Relaxed structures from a DFT study of Cu on Ga's site at the threading mixed (a+c) dislocation in GaN (P63mc)

They can include metastable forms and reference structures, such as a clean host or a free molecule. Learned potentials proposed many of the starting structures, and made any amorphous part.

The defect in the dipole's cell (CuGa335N336, charge -1, net moment 1 μB), relaxed in r2SCAN:
672
Lattice="19.2073 -19.3712 2.4399 18.9034 19.3712 -3.2153 0 0 10.3674" pbc="T T T"
N 21.714 9.216 -1.769
N 16.971 11.988 -1.839
N 23.342 11.997 -1.784
N 20.179 11.984 -1.74
N 15.521 14.838 -1.747
N 18.747 14.768 -1.626
N 21.931 14.764 -1.619
Ga 28.042 7.452 -1.509
Ga 13.688 10.159 -1.534
Ga 15.301 7.288 -1.371
Ga 26.452 10.165 -1.369
N 20.634 17.537 -1.41
N 17.459 17.57 -1.408
Ga 16.901 10.116 -1.257
Ga 15.356 12.946 -1.28
Ga 24.913 7.427 -1.203
Ga 23.302 10.16 -1.173
Ga 24.941 12.917 -1.178
Ga 26.618 4.72 -1.135
Ga 18.55 7.349 -1.134
Ga 21.759 7.389 -1.083
Ga 20.119 10.133 -1.136
Ga 18.582 12.898 -1.104
Ga 21.78 12.908 -1.075
Ga 17.164 15.694 -0.959
Ga 20.335 4.612 -0.916
Ga 23.509 4.649 -0.945
Ga 20.367 15.672 -0.915
Ga 28.588 2.091 -0.813
Ga 25.455 1.915 -0.714
Ga 19.083 18.45 -0.69
Ga 35.338 0.98 -0.612
Ga 32.2 1.273 -0.619
Ga 19.14 1.823 -0.631
Ga 22.3 1.865 -0.647
Ga 30.321 -0.511 -0.524
Ga 24.221 -0.891 -0.356
Ga 27.361 -0.809 -0.382
N 32.568 4.789 -0.37
N 7.08 4.642 -0.275
Ga 12.849 0.539 -0.125
Ga 34.168 3.788 -0.111
N 10.354 4.575 -0.106
N 8.862 7.396 -0.06
Ga 9.881 0.842 0.036
Ga 6.732 0.914 0.047
Ga 29.536 -3.536 0.107
Ga 3.568 0.92 0.063
N 10.529 10.206 0.101
N 31.46 -4.356 0.244
N 12.121 7.32 0.229
Ga 16.791 -3.798 0.313
Ga 5.444 3.698 0.27
Ga 8.654 3.667 0.337
N 29.555 4.802 0.264
N 13.724 4.403 0.415
N 27.981 7.475 0.43
N 13.732 10.164 0.44
Ga 7.211 6.473 0.456
Ga 11.927 3.577 0.564
Ga 10.428 6.416 0.646
N 15.333 7.276 0.601
N 26.407 10.187 0.575
Ga 31.32 -6.28 0.749
N 12.203 -4.769 0.727
Ga 31.189 4.073 0.716
N 24.891 7.423 0.743
N 16.923 10.12 0.709
N 15.387 12.965 0.691
Ga 15.399 -6.585 0.832
N 26.591 4.697 0.806
N 18.567 7.33 0.829
N 20.118 10.136 0.821
N 23.28 10.17 0.777
N 24.897 12.949 0.771
N 10.644 -7.433 0.885
N 17.127 4.502 0.928
Ga 29.607 6.606 0.883
N 21.759 7.378 0.871
Ga 12.083 9.206 0.878
N 18.58 12.917 0.856
N 21.754 12.93 0.879
N 33.492 -1.65 1.038
N 20.36 4.582 1.044
N 23.519 4.627 1.005
Ga 13.674 6.289 1.028
N 17.149 15.726 1.005
N 20.333 15.705 1.042
Ga 13.845 -9.267 1.073
N 28.639 2.016 1.138
Ga 28.019 9.276 1.061
Ga 13.713 12.034 1.109
N 7.552 -7.384 1.239
Ga 13.846 -4.059 1.185
N 25.484 1.883 1.243
Ga 15.283 9.168 1.205
Ga 12.277 -6.582 1.335
N 9.226 -4.664 1.27
Ga 33.117 -3.546 1.262
N 35.356 1.03 1.349
N 32.23 1.353 1.321
N 16.006 1.638 1.35
N 19.163 1.78 1.328
N 22.326 1.836 1.31
Ga 26.502 6.536 1.31
Ga 24.88 9.252 1.343
N 19.043 18.493 1.265
N 30.298 -0.521 1.406
Ga 28.194 3.841 1.397
Ga 16.954 6.397 1.409
Ga 18.513 9.199 1.416
Ga 16.94 11.98 1.379
Ga 23.342 11.994 1.45
Ga 10.693 -9.237 1.5
N 6.163 -4.605 1.504
Ga 20.19 6.45 1.55
Ga 23.371 6.482 1.517
Ga 21.718 9.227 1.461
Ga 20.161 11.977 1.486
Ga 15.469 14.8 1.46
N 11.2 -1.984 1.565
N 21.074 -0.964 1.645
N 24.232 -0.922 1.599
N 27.355 -0.837 1.565
Ga 15.597 3.512 1.583
Ga 18.713 14.745 1.594
Ga 21.907 14.748 1.61
N 8.058 -1.848 1.69
N 14.76 -1.366 1.702
N 17.898 -1.057 1.715
Ga 18.808 3.652 1.74
Ga 25.134 3.737 1.669
Ga 9.165 -6.502 1.783
N 4.898 -1.83 1.771
Ga 35.138 -0.858 1.774
N 12.83 0.569 1.804
Ga 21.996 3.698 1.76
N 34.143 3.872 1.823
Ga 17.428 17.535 1.816
Ga 20.601 17.514 1.817
Ga 10.831 -3.822 1.852
N 23.018 -3.712 1.916
N 26.213 -3.674 1.921
Ga 32.111 -0.584 1.886
N 19.866 -3.749 2.007
N 29.445 -3.536 2.049
N 3.594 0.943 2.019
N 6.756 0.94 2.002
N 9.895 0.882 1.987
Ga 23.965 0.95 2.021
Ga 27.144 1.038 1.957
Ga 30.342 1.448 2.003
N 23.07 -14.724 2.129
N 24.815 -6.463 2.144
Ga 7.768 -3.707 2.14
Ga 17.666 0.831 2.098
Ga 20.803 0.91 2.064
Ga 33.843 2.017 2.134
N 19.901 -14.718 2.199
N 21.62 -6.488 2.175
N 16.767 -3.881 2.249
Ga 14.652 0.578 2.248
N 5.469 3.72 2.228
N 21.63 -11.979 2.271
N 24.828 -11.968 2.252
N 23.268 -9.226 2.252
N 26.488 -9.199 2.31
N 28.062 -6.412 2.281
Ga 4.634 -3.69 2.266
Ga 25.876 -1.793 2.329
Ga 29.031 -1.669 2.279
N 8.684 3.699 2.299
N 16.785 -14.651 2.392
N 18.475 -11.966 2.435
N 20.093 -9.246 2.356
N 18.472 -6.537 2.367
Ga 19.552 -1.883 2.427
Ga 22.713 -1.84 2.357
Ga 12.877 -1.399 2.406
Ga 9.704 -1.002 2.389
N 7.232 6.488 2.416
Ga 19.608 -18.45 2.541
Ga 16.39 -2.034 2.528
Ga 3.347 -0.923 2.503
Ga 6.52 -0.929 2.46
N 11.958 3.596 2.52
N 31.069 3.781 2.533
N 16.937 -9.254 2.619
Ga 24.66 -4.583 2.627
N 10.463 6.43 2.612
Ga 21.476 -15.683 2.733
N 31.37 -6.316 2.734
Ga 21.487 -4.622 2.671
Ga 27.914 -4.493 2.699
Ga 11.561 1.701 2.717
Ga 2.042 1.847 2.746
Ga 8.383 1.819 2.731
Ga 5.21 1.852 2.72
Ga 18.337 -15.674 2.847
N 15.336 -11.932 2.757
Ga 23.24 -7.369 2.827
N 15.339 -6.558 2.771
N 29.544 6.549 2.82
Ga 20.063 -12.917 2.945
Ga 23.224 -12.905 2.855
Ga 21.698 -10.151 2.934
Ga 24.877 -10.121 2.905
Ga 20.09 -7.408 2.943
Ga 26.449 -7.32 2.876
Ga 18.386 -4.682 2.85
Ga 7.098 4.616 2.946
Ga 32.674 4.693 2.876
N 12.119 9.196 2.85
Ga 28.087 -10.107 3.033
N 13.787 -9.236 3.013
N 13.726 -3.777 3.003
N 13.736 6.296 3.006
N 27.97 9.249 3.002
Ga 18.553 -10.161 3.118
Ga 29.683 -7.267 3.137
Ga 10.359 4.534 3.106
N 13.729 12.057 3.073
Ga 16.939 -12.883 3.183
N 12.204 -11.89 3.202
Ga 16.969 -7.438 3.233
N 33.159 -3.531 3.239
Ga 8.85 7.384 3.156
N 15.315 9.166 3.175
N 12.214 -6.524 3.275
Ga 15.317 -4.719 3.327
N 28.095 3.753 3.335
N 26.446 6.495 3.253
N 24.852 9.237 3.29
Ga 10.487 10.202 3.316
N 16.961 11.996 3.345
Ga 15.414 -10.141 3.45
N 10.637 -9.203 3.441
N 16.982 6.377 3.375
Ga 12.08 7.302 3.439
N 18.529 9.195 3.377
N 21.713 9.217 3.415
N 20.175 11.986 3.443
N 23.34 11.998 3.4
N 15.459 14.852 3.438
Ga 31.492 -4.5 3.465
N 15.539 3.52 3.523
Ga 29.699 4.75 3.508
N 20.181 6.427 3.507
N 23.337 6.452 3.467
Ga 13.83 -12.801 3.6
N 25.065 3.688 3.615
N 18.73 14.77 3.555
N 21.925 14.765 3.564
Ga 13.84 -7.443 3.671
N 9.105 -6.461 3.726
N 35.103 -0.819 3.729
N 18.766 3.62 3.698
N 21.944 3.657 3.713
Ga 13.763 4.421 3.651
Ga 28.042 7.452 3.674
Ga 13.684 10.163 3.653
N 10.735 -3.738 3.787
N 32.085 -0.573 3.824
Ga 15.3 7.29 3.812
Ga 26.451 10.165 3.814
N 20.629 17.537 3.773
N 17.447 17.572 3.774
Ga 12.266 -10.105 3.871
N 27.074 0.987 3.915
N 30.284 1.357 3.942
Ga 16.897 10.119 3.927
Ga 15.339 12.951 3.907
Ga 12.351 -4.725 3.973
N 17.616 0.789 4.047
N 20.745 0.861 4.017
N 23.897 0.899 3.977
Ga 26.617 4.72 4.048
Ga 18.549 7.351 4.049
Ga 24.913 7.428 3.981
Ga 20.117 10.134 4.047
Ga 23.301 10.161 4.01
Ga 24.94 12.917 4.006
Ga 10.709 -7.414 4.13
N 7.702 -3.658 4.086
N 33.839 2.093 4.082
Ga 17.084 4.555 4.141
Ga 21.758 7.39 4.1
Ga 18.577 12.9 4.082
Ga 21.777 12.909 4.109
N 4.583 -3.651 4.218
N 28.955 -1.74 4.232
N 14.614 0.55 4.181
Ga 23.508 4.65 4.237
Ga 17.146 15.698 4.222
N 22.652 -1.892 4.31
N 25.815 -1.848 4.283
Ga 33.455 -1.746 4.259
N 12.822 -1.326 4.342
N 9.645 -0.951 4.349
Ga 20.334 4.613 4.267
Ga 20.361 15.673 4.268
N 19.495 -1.938 4.381
N 6.463 -0.883 4.415
Ga 28.585 2.09 4.37
N 19.63 -18.421 4.498
Ga 7.577 -7.385 4.48
Ga 9.255 -4.69 4.514
N 16.384 -2.113 4.479
N 3.298 -0.882 4.458
Ga 22.297 1.866 4.537
Ga 25.451 1.917 4.467
Ga 19.077 18.45 4.495
N 21.427 -4.666 4.622
N 24.613 -4.625 4.584
Ga 35.328 0.97 4.571
Ga 32.194 1.26 4.566
Ga 15.984 1.714 4.572
Ga 19.138 1.823 4.552
N 21.494 -15.661 4.686
Ga 6.155 -4.621 4.739
N 27.867 -4.568 4.654
Ga 30.301 -0.515 4.665
N 11.498 1.782 4.675
N 1.995 1.888 4.699
N 5.167 1.891 4.675
N 8.344 1.866 4.688
N 18.343 -15.642 4.797
N 23.232 -12.892 4.809
N 23.211 -7.39 4.782
N 26.439 -7.347 4.84
N 18.304 -4.741 4.795
Ga 11.148 -2.071 4.799
Ga 24.212 -0.891 4.83
Ga 27.341 -0.803 4.799
N 32.568 4.789 4.813
N 20.055 -12.902 4.895
N 21.68 -10.152 4.885
N 24.878 -10.124 4.863
N 20.04 -7.43 4.89
Ga 8.025 -1.882 4.916
Ga 14.732 -1.283 4.939
Ga 17.88 -0.995 4.937
Ga 21.053 -0.927 4.872
N 7.078 4.64 4.908
N 28.108 -10.114 4.999
Ga 4.867 -1.853 5
N 16.911 -12.859 5.124
N 18.516 -10.161 5.063
N 29.713 -7.292 5.107
Ga 22.998 -3.679 5.144
Ga 12.848 0.539 5.058
Ga 34.165 3.783 5.072
N 10.354 4.573 5.077
N 8.858 7.39 5.123
N 16.898 -7.469 5.176
Ga 19.854 -3.71 5.24
Ga 26.193 -3.64 5.154
Ga 9.88 0.842 5.219
Ga 3.565 0.92 5.247
Ga 6.731 0.913 5.231
Ga 18.089 -17.506 5.258
N 15.197 -4.811 5.265
Ga 29.395 -3.516 5.316
N 10.516 10.189 5.287
Ga 19.952 -14.756 5.433
Ga 23.104 -14.751 5.358
N 15.359 -10.155 5.391
Ga 21.621 -6.461 5.407
Ga 24.797 -6.43 5.371
N 31.297 -4.404 5.364
N 29.555 4.806 5.446
N 12.121 7.315 5.413
N 13.766 -12.833 5.539
Ga 21.66 -11.99 5.504
Ga 24.838 -11.975 5.477
Ga 23.275 -9.214 5.482
Ga 26.474 -9.187 5.532
Ga 28.02 -6.367 5.506
Ga 16.789 -3.798 5.496
Ga 5.442 3.696 5.453
Ga 8.653 3.666 5.52
Ga 16.857 -14.707 5.633
Ga 20.12 -9.238 5.592
N 13.765 -7.476 5.611
Ga 18.494 -6.509 5.607
N 13.724 4.401 5.599
Ga 7.209 6.47 5.64
N 27.981 7.476 5.614
N 13.743 10.142 5.623
Ga 18.527 -11.986 5.674
Ga 11.927 3.576 5.747
N 12.204 -10.131 5.811
Ga 10.427 6.414 5.829
N 15.336 7.269 5.785
N 26.407 10.187 5.758
Ga 16.986 -9.265 5.861
N 12.202 -4.769 5.911
Ga 31.188 4.076 5.898
N 24.89 7.424 5.926
N 16.925 10.116 5.892
N 15.394 12.962 5.874
Ga 15.403 -11.968 5.998
Ga 15.398 -6.585 6.016
Ga 31.266 -6.294 5.969
N 26.589 4.701 5.989
N 18.568 7.328 6.012
N 20.12 10.135 6.004
N 23.28 10.17 5.96
N 18.585 12.915 6.041
N 24.898 12.949 5.955
N 10.643 -7.433 6.069
N 17.127 4.5 6.111
Ga 29.608 6.608 6.066
N 21.759 7.378 6.054
Ga 12.082 9.204 6.058
N 21.757 12.93 6.062
N 33.459 -1.677 6.225
N 20.358 4.582 6.227
N 23.515 4.631 6.188
Ga 13.675 6.287 6.211
Ga 28.02 9.277 6.245
N 17.187 15.731 6.182
N 20.346 15.706 6.224
Ga 13.845 -9.267 6.256
N 28.633 2.026 6.319
Ga 13.705 12.022 6.276
Ga 12.273 -11.929 6.445
N 7.551 -7.384 6.423
Ga 13.845 -4.059 6.37
N 25.473 1.895 6.424
Ga 15.286 9.16 6.388
N 19.053 18.496 6.449
Ga 12.277 -6.581 6.519
N 9.225 -4.663 6.454
N 35.349 1.026 6.529
N 32.229 1.354 6.503
N 16.005 1.637 6.533
N 19.162 1.78 6.512
N 22.322 1.838 6.494
Ga 26.502 6.539 6.493
Ga 24.88 9.253 6.527
Ga 33.064 -3.554 6.552
N 30.275 -0.498 6.591
Ga 28.192 3.849 6.579
Ga 16.955 6.394 6.593
Ga 18.515 9.197 6.599
Ga 21.719 9.226 6.645
Ga 16.942 11.977 6.56
Ga 23.344 11.994 6.633
Ga 10.693 -9.237 6.684
N 6.161 -4.605 6.687
N 11.199 -1.984 6.749
N 27.32 -0.799 6.741
Ga 20.19 6.45 6.733
Ga 23.37 6.484 6.7
Ga 20.164 11.976 6.67
Ga 15.521 14.801 6.654
N 21.068 -0.964 6.828
N 24.219 -0.917 6.783
Ga 15.595 3.512 6.766
Ga 18.732 14.744 6.779
Ga 21.915 14.747 6.794
N 8.057 -1.848 6.873
N 14.758 -1.366 6.885
N 17.895 -1.057 6.899
Ga 18.807 3.651 6.924
Ga 21.994 3.699 6.943
Ga 25.13 3.744 6.853
Ga 9.165 -6.502 6.966
Ga 10.83 -3.822 7.035
N 4.895 -1.83 6.955
Ga 35.125 -0.861 6.958
N 12.829 0.569 6.988
N 34.143 3.871 7.006
Ga 17.438 17.539 6.998
Ga 20.608 17.514 7.001
N 22.999 -3.712 7.1
N 26.164 -3.671 7.107
Ga 32.089 -0.583 7.073
Ga 27.131 1.06 7.141
N 18.043 -17.457 7.212
N 19.859 -3.75 7.191
N 29.253 -3.436 7.157
N 3.592 0.943 7.202
N 6.755 0.941 7.185
N 9.895 0.883 7.171
Ga 20.801 0.91 7.248
Ga 23.961 0.953 7.205
Ga 30.338 1.461 7.186
N 23.068 -14.725 7.313
N 24.807 -6.465 7.329
Ga 7.767 -3.707 7.323
Ga 17.665 0.831 7.281
Ga 33.84 2.016 7.318
N 19.899 -14.721 7.383
N 24.826 -11.969 7.436
N 23.266 -9.228 7.436
N 21.616 -6.49 7.359
N 16.764 -3.882 7.433
Ga 4.631 -3.69 7.449
Ga 14.651 0.578 7.431
N 5.468 3.72 7.412
N 21.628 -11.981 7.455
N 20.091 -9.248 7.539
N 26.485 -9.2 7.494
N 28.054 -6.401 7.472
Ga 22.706 -1.84 7.54
Ga 25.866 -1.79 7.507
Ga 28.987 -1.631 7.465
N 8.684 3.7 7.483
N 16.782 -14.655 7.576
N 18.474 -11.967 7.619
N 18.47 -6.538 7.551
Ga 19.549 -1.883 7.611
Ga 12.876 -1.399 7.59
Ga 9.704 -1.002 7.573
Ga 6.519 -0.929 7.643
N 7.233 6.49 7.6
Ga 19.603 -18.452 7.725
Ga 16.388 -2.035 7.712
Ga 3.344 -0.923 7.687
N 11.957 3.596 7.704
N 31.068 3.782 7.714
N 16.937 -9.254 7.803
Ga 24.638 -4.584 7.813
N 10.463 6.431 7.796
Ga 21.474 -15.684 7.916
N 15.336 -11.932 7.94
N 31.363 -6.417 7.91
Ga 21.477 -4.623 7.856
Ga 27.898 -4.473 7.892
Ga 11.561 1.701 7.901
Ga 2.041 1.847 7.929
Ga 8.383 1.82 7.915
Ga 5.21 1.852 7.904
Ga 18.334 -15.678 8.031
Ga 23.223 -12.906 8.038
Ga 23.236 -7.371 8.011
N 15.339 -6.558 7.955
Ga 18.382 -4.683 8.034
N 29.545 6.549 8.004
N 12.122 9.196 8.033
Ga 20.062 -12.919 8.129
Ga 21.697 -10.153 8.118
Ga 24.876 -10.121 8.088
Ga 20.087 -7.41 8.127
Ga 26.448 -7.317 8.057
Ga 7.098 4.618 8.13
Ga 32.674 4.692 8.059
Ga 28.083 -10.113 8.218
N 13.787 -9.236 8.197
N 13.725 -3.778 8.188
N 13.736 6.296 8.19
N 27.97 9.249 8.185
Ga 18.552 -10.162 8.302
Ga 29.688 -7.271 8.322
Ga 10.358 4.535 8.29
Ga 8.852 7.388 8.34
N 13.747 12.046 8.259
Ga 16.938 -12.885 8.367
N 12.205 -11.889 8.386
Ga 16.968 -7.439 8.417
N 26.446 6.495 8.437
N 15.319 9.162 8.361
N 12.214 -6.525 8.459
Ga 15.315 -4.72 8.511
N 33.255 -3.468 8.524
N 28.095 3.755 8.518
N 24.853 9.237 8.473
Ga 10.497 10.209 8.496
Ga 15.414 -10.141 8.633
N 10.637 -9.203 8.625
N 16.982 6.375 8.559
Ga 12.08 7.303 8.621
N 18.532 9.192 8.561
Cu 31.779 -4.687 8.725
N 15.539 3.519 8.707
Ga 29.699 4.75 8.693
N 20.182 6.426 8.691
N 23.337 6.452 8.651
Ga 13.831 -12.801 8.783
N 25.067 3.688 8.8
Ga 13.763 4.421 8.834
Ga 13.84 -7.443 8.855
N 9.106 -6.461 8.909
N 35.129 -0.797 8.909
N 18.767 3.62 8.882
N 21.945 3.657 8.898
N 10.735 -3.738 8.971
N 32.101 -0.551 9.004
Ga 12.266 -10.105 9.055
N 27.08 0.988 9.104
N 30.289 1.368 9.128
Ga 12.35 -4.726 9.156
N 17.617 0.789 9.231
N 20.748 0.861 9.202
N 23.901 0.899 9.161
Ga 10.709 -7.414 9.313
N 7.704 -3.658 9.269
N 33.846 2.101 9.267
Ga 17.085 4.553 9.325
N 4.588 -3.65 9.401
N 28.981 -1.738 9.437
Ga 33.482 -1.713 9.446
N 14.614 0.549 9.365
N 22.659 -1.891 9.496
N 25.83 -1.844 9.467
N 12.823 -1.326 9.526
N 9.646 -0.951 9.533
N 19.499 -1.938 9.565
N 3.302 -0.88 9.641
N 6.465 -0.883 9.599
N 19.627 -18.421 9.681
Ga 7.578 -7.384 9.664
Ga 9.256 -4.69 9.698
N 16.386 -2.113 9.663
N 21.434 -4.664 9.808
N 24.633 -4.62 9.774
Ga 15.985 1.714 9.755
N 21.493 -15.661 9.87
Ga 6.158 -4.621 9.923
N 27.932 -4.544 9.872
N 11.499 1.783 9.859
N 1.999 1.89 9.883
N 5.169 1.892 9.859
N 8.345 1.867 9.871
N 18.342 -15.643 9.98
N 23.232 -12.89 9.993
N 24.881 -10.12 10.047
N 23.216 -7.387 9.967
N 26.452 -7.339 10.023
N 18.308 -4.74 9.979
Ga 11.149 -2.071 9.982
N 20.055 -12.902 10.078
N 21.682 -10.151 10.069
N 20.042 -7.429 10.074
Ga 8.027 -1.882 10.1
Ga 14.733 -1.283 10.123
Ga 17.882 -0.995 10.121
Ga 21.057 -0.927 10.056
N 18.517 -10.161 10.247
N 28.113 -10.109 10.186
Ga 4.87 -1.852 10.183
N 16.911 -12.859 10.308
N 29.739 -7.277 10.304
Ga 23.009 -3.678 10.328
Ga 26.224 -3.633 10.33
Ga 18.086 -17.509 10.441
N 16.899 -7.468 10.359
N 15.199 -4.81 10.449
Ga 19.859 -3.71 10.424
Ga 23.104 -14.75 10.542
Ga 19.951 -14.756 10.617
N 15.359 -10.155 10.574
Ga 21.624 -6.46 10.591
Ga 24.806 -6.428 10.554
N 13.766 -12.834 10.723
Ga 21.661 -11.989 10.688
Ga 24.839 -11.973 10.661
Ga 23.277 -9.212 10.666
Ga 26.478 -9.182 10.715
Ga 28.039 -6.363 10.685
Ga 16.857 -14.707 10.816
Ga 20.121 -9.237 10.776
N 13.765 -7.476 10.795
Ga 18.496 -6.508 10.791
Ga 18.527 -11.986 10.858
N 12.204 -10.131 10.994
Ga 16.986 -9.264 11.045
Ga 15.403 -11.969 11.182
Ga 12.273 -11.93 11.629
N 18.05 -17.451 12.395
